First-principles data

Compound; Case; Functional; Remark; Huang Rhys factor (charge +2, from the geometry of charge +1)
low quartz (SiO2); tin-sulfur pair (Sn(Si)–S(O)), net spin 0 μB at charge +2 and 1 μB at charge +1, in a metastable form at charge +2; r²SCAN; "it has rearranged away from the named sites; one charge is never the lowest (negative U); one charge would lose its carrier to a band; one vibration describes it poorly; from an extrapolated curve; such values missed their lab check"; 51